Simulation summary

formula; space group; case; method; result
LaNdH6; R-3m; +1.5% isotropic strain within the (0001) plane; DFT-PBEsol; "N(E) within ~0.2 eV of E_F 0.218 states/eV per atom; spin polarization near E_F 89.38 %; largest on-site spin moment 3.127 Bohr magnetons"
CaZrAs2; R-3m; -; DFT (LDA); "N(E) within ~0.2 eV of E_F 0.174 states/eV per atom; average band velocity magnitude at E_F 6.376 10⁵ m/s"